DFT results

## O interstitial near the Si(001) interface with Si2N2O, 4.4 Å into the amorphous Si2N2O from interface 1, bonded to 2 Si at charge 0, bonded to 3 Si at charge -2
TASK results
remark: one site in one model; one charge is only metastable; includes a wider rearrangement of the stack; the same calculation in HSE06 missed its lab check
ε(0/-1) − E_VBM, Si: 2.13 eV

## V_N + 2H defect close to the Si3N4/Si(001) interface, 3.7 Å into the amorphous Si3N4 from interface 1
DFT-r2SCAN results
remark: one site in one model; the passivant doesn't stay bonded at the defect; the defect moves or rebonds away from this site; the same calculation in HSE06 missed its lab check
ε(+1/-1) − E_VBM, Si: 0.42 eV

## interstitial Ti near the interface of SiO2 on Si(001) (model 2), 1.0 Å into the Si from interface 1, bonded to 3 O + 1 Si at charge +2, bonded to 3 O + 1 Si at charge -1
DFT-r2SCAN results
remark: one site in one model; a metastable level in HSE06
ε(+1/0) − E_VBM, Si: 0.44 eV
ε(0/-1) − E_VBM, Si: 0.75 eV

## interstitial H near the interface of HfO2/SiO2 on Si(110), 1.2 Å into the Si from interface 1, the upper (110) face of Si against SiO2, bonded to 1 O at charge +1, bonded to 1 Si at charge -1
DFT-HSE06 results
remark: one site in one model; a metastable level; its depth differs with its charge; this method missed its lab check
ε(+1/0) − E_VBM, Si: 1.03 eV
E_C − E_t (+1/0, Si): 0.10 eV
ε(+1/0) − E_VBM, a-SiO2: 4.57 eV
separation between the amorphous SiO2 conduction-band edge and the +1/0 trap level, E_C − E_t: 2.91 eV
ε(+1/0) − E_VBM, a-HfO2: 3.88 eV
separation between the amorphous HfO2 conduction-band edge and the +1/0 trap level, E_C − E_t: 1.67 eV